Computed values

crystal  symmetry  case  functional  remark  result
Ca1 O8 V4  P1, #1  neutral vanadium vacancy (Vac_V) (site 2 of 4), 26-atom supercell  HSE06  -  density of states within about 0.4 eV of the Fermi level 0.000 states/eV per atom; net spin moment of the cell 7 μB; largest spin moment on one atom 0.874 μB
WCr  Pm-3m  V substituting for W, 12.5% V  PBEsol  -  density of states within about 0.4 eV of the Fermi level 0.570 states/eV per atom
Co1 Mn1 Sb1  Fm-3m, #225  -  HSE06  -  density of states within about 0.4 eV of the Fermi level 0.409 states/eV per atom; spin polarisation near the Fermi level -11.12 %; largest spin moment on one atom 4.390 μB
Hf2Zr2N3  R3m  neutral N vacancy (next to 3 Hf and 3 Zr), 28-atom cell  r²SCAN  doubtful: the average over energy may be far from the value at the Fermi level itself, and can even change the other way  density of states within about 0.4 eV of the Fermi level 0.450 states/eV per atom
ferrite (Fe)  -  substitutional Be dopant (BeFe), 1 out of 32  OFR2  -  density of states within about 0.4 eV of the Fermi level 0.960 states/eV per atom; spin polarisation near the Fermi level 7.33 %; net spin moment of the cell 72.01 μB; largest spin moment on one atom 2.506 μB
As1 Nb1 Sc1  P4/nmm, #129  Hf-for-Sc substitution (HfSc), 1 out of 8  HSE06  -  density of states within about 0.4 eV of the Fermi level 0.367 states/eV per atom
As3 Ti4  I-43d, #220  -  PBEsol  -  density of states within about 0.4 eV of the Fermi level 0.784 states/eV per atom
In3 Ir1 Rh1 Ti3  P-6, #174  neutral Rh antisite on the In site (RhIn), 24-atom supercell  TM  -  density of states within about 0.4 eV of the Fermi level 0.645 states/eV per atom